First-principles data

According to r2SCAN+rVV10, the (104) surface of CsRb2TlAt4 in P4/mmm has a surface formation energy of 0.21 J m⁻².

At the r2SCAN meta-GGA level, the hexagonal GaIrMn (0001) surface in P6$_{3}$/mmc shows a surface formation energy of 1.45 J m⁻².